With HSE06 ΔSCF on r2SCAN geometries, we obtain for an In atom (neighbours O at 2.08, 2.13, 2.17 and 2.20 Å; H at 1.86 Å; nearest metal In at 3.15 Å; 1.86 Å from the defect) at an O vacancy holding one H (charge +1; as H on metal; the missing O was bonded to 3 In; nearest metals In at 2.0 Å, In at 2.0 Å, In at 2.2 Å, Zn at 3.3 Å and In at 3.6 Å) in a-In-Zn-O (cation ratio In:Zn = 5:1) (remark: not checked against measurements; a learned potential made the glass; without the cell's charged background, about 0.2 eV higher per unit of positive charge) an indium 3d core-level binding energy minus its mean value in the film without defects of 0.47 eV.